Calculated properties

wide sample 1 of the contact of amorphous Ti₀.₅₀Si₀.₅₀ on silicon with Si replaced by As at plane 4, site 1 (4 Si neighbours) / r2SCAN (VASP, relaxed) / segregation energy from the bulk: -0.622 eV / shift of the electron barrier: -0.0496 eV / volume added by the dopant: -2.60 Å³
amorphous Ti₀.₅₀(Si,Ge)0.50 contact to Si₀.₅Ge₀.₅ with Si replaced by As at film site 1 (sample 12, neighbouring atoms 1 Ti, 1 Ge and 3 Si) / r2SCAN (VASP, relaxed) / segregation energy from the bulk: -0.834 eV / shift of the electron barrier: -0.214 eV / volume added by the dopant: 1.42 Å³
Se for Si in the film (site 2, with 5 Ti and 2 Si as neighbours) at a contact of amorphous Ti0.50(Si,Ge)0.50 on Si0.5Ge0.5, sample 4 / PET-MAD (a learned potential, unrelaxed) / segregation energy from the bulk: -1.57 eV
C for Si in the film (site 11, with 7 Ti and 2 Si as neighbours) at a contact of amorphous Ti0.50Si0.50 on Si, sample 7 / HSE06 (our DFT code, unrelaxed) / segregation energy from the bulk: -0.437 eV / shift of the electron barrier: 0.00913 eV
In for Si in plane 2 (site 4, with 1 Zr and 4 Si as neighbours) at a contact of amorphous Zr0.50Si0.50 on Si, sample 3 / r2SCAN (VASP, relaxed, spin orbit: False) / segregation energy from the bulk: -1.44 eV / shift of the electron barrier: 0.236 eV / volume added by the dopant: 6.49 Å³
Al for Si in plane 1 (site 2, with 1 Ti and 4 Si as neighbours) at a contact of amorphous Ti0.33Si0.67 on Si, sample 3 / PET-MAD (a learned potential, unrelaxed) / segregation energy from the bulk: -0.438 eV
Se_Si at the a-Ti₀.₅₀Si₀.₅₀/Si interface (wide sample 4, layer 1, site 3, nearest neighbors: 3 Ti, 3 Si) / HSE06+SOC / segregation energy from the bulk: -1.75 eV / shift of the electron barrier: -0.0219 eV
B for Si in plane 3 (site 1, with 4 Si as neighbours) at a contact of amorphous Ni0.50Si0.50 on Si, sample 1 / HSE06+SOC / segregation energy from the bulk: -0.566 eV / shift of the electron barrier: 0.467 eV
Se_Ge defect coordinated to 2 Ti and 4 Ge at site 3 in plane 1 of Ge/a-Ti₀.₅₀Ge₀.₅₀ junction sample 2 / PET-MAD (a learned potential, unrelaxed) / segregation energy from the bulk: -1.46 eV
sample 1 of the contact of amorphous Hf₀.₅₀Si₀.₅₀ on silicon with Si replaced by Sb at plane 4, site 2 (4 Si neighbours) / r2SCAN (VASP, relaxed) / segregation energy from the bulk: -0.316 eV / shift of the electron barrier: -0.686 eV / volume added by the dopant: 7.84 Å³
sample 3 of the contact of amorphous Ti₀.₅₀Si₀.₅₀ on silicon with Si replaced by Sn at plane 3, site 1 (4 Si neighbours) / r2SCAN (VASP, relaxed, force limit: 0.01, spin orbit: False) / segregation energy from the bulk: 0.0391 eV / shift of the electron barrier: -0.0331 eV / volume added by the dopant: 9.34 Å³
Sb dopant occupying Si site 1 in layer 3 of an amorphous Ti₀.₅₀(Si,Ge)0.50 contact to Si₀.₅Ge₀.₅ (3 Ge and 1 Si nearest neighbors, sample 7) / r2SCAN (VASP, unrelaxed) / segregation energy from the bulk: -0.432 eV / shift of the electron barrier: -0.959 eV
a-Ti₀.₅₀(Si,Ge)0.50/Si₀.₅Ge₀.₅ junction with Si replaced by C at site 9 of the amorphous layer (neighbors: 5 Ti + 1 Si, sample 12) / PET-MAD (a learned potential, unrelaxed) / segregation energy from the bulk: -0.582 eV
In_Si defect coordinated to 1 Ti and 4 Si at site 1 in plane 2 of Si/a-Ti₀.₅₀Si₀.₅₀ junction sample 3 / r2SCAN (VASP, relaxed) / segregation energy from the bulk: -1.29 eV / shift of the electron barrier: 0.191 eV / volume added by the dopant: 10.2 Å³
B_Si defect coordinated to 3 Ti and 3 Si at site 4 in plane 2 of Si/a-Ti₀.₅₀Si₀.₅₀ junction sample 16 / PET-MAD (a learned potential, unrelaxed) / segregation energy from the bulk: 0.187 eV
sample 3 of the contact of amorphous Ni₀.₅₀Si₀.₅₀ on silicon with Si replaced by Sb at plane 3, site 1 (4 Si neighbours) / HSE06+SOC (our DFT code) / segregation energy from the bulk: -0.761 eV / shift of the electron barrier: -0.930 eV